First-principles data

At the r²SCAN level, MnS (manganous sulfide) [Ibam, no. 72] shows a gain of a spin spiral over the lowest collinear order of 5.4 meV per magnetic atom, a twist of the spin spiral of 85 ° per nm, a period of the spin spiral of 42 Å and an angle from collinear of the spiral's nearest spins that turn of 7 °.
At the GGA-PBEsol level, Ca3Be2Si3 [Cmcm] shows a shear modulus of 46.5 GPa and a Young's modulus of 111 GPa.
According to r²SCAN+rVV10, HgGeTe [P3m1] has a magnetic moment of 0.00 μB/atom.
At the r²SCAN+rVV10 level, Cu3Mg3MnO8 [C2/m] shows a shear modulus of 78 GPa and a Young's modulus of 199 GPa.
According to r²SCAN, Co$_{2}$CuGe$_{3}$ [C2/m, no. 12] has a magnetic moment of 0.00 μB/atom.
At the PBEsol+DMFT at 600 K with a fixed double counting level, V$_{4}$BS$_{8}$ [F$\bar{4}$3m, no. 216] (double counting: fixed, bands: pbesol, kelvin: 600) shows a magnetic ions' share of the states at the poorer edge of the gap by DMFT, taken as 0 if there is no gap or a wide band sets it of 0.00 %.
According to r²SCAN+rVV10, Mg2MoSe3 [P-1] has a formation energy of -1.10 eV/atom.
According to r²SCAN, tetragonal perovskite PbVO$_{3}$ has a formation energy of -2.13 eV/atom.
According to diffusion Monte Carlo on cohesion (with LDA's fixed nodes, against r²SCAN), zinc-blende boron monoarsenide has a correction by diffusion Monte Carlo to the cohesive energy of 0.01 eV per atom.
According to r²SCAN+U, BaNi$_{2}$Cl$_{6}$ [Fd$\bar{3}$m, no. 227] has a calculated band gap of 2.77 eV.
At the r²SCAN+U level, Ni$_{2}$WO$_{5}$ [P4mm, no. 99] shows a magnetic moment of 0.00 μB/atom.
According to r²SCAN, Nb$_{2}$Cu$_{2}$B [Pm, no. 6] has a magnetic moment of 0.00 μB/atom.
At the r²SCAN level, Zn2TiMoN4 [R3m] shows a magnetic moment of 0.00 μB/atom.
At the r²SCAN level, YNbCo [P4/mmm, no. 123] shows a formation energy of 0.11 eV/atom.
According to r²SCAN+rVV10, ScIn5S4 [Pm] has a volume of 25.3 Å³/atom.
At the r²SCAN level, CrRhSn$_{2}$ [P$\bar{3}$m1, no. 164] shows a formation energy of -0.28 eV/atom.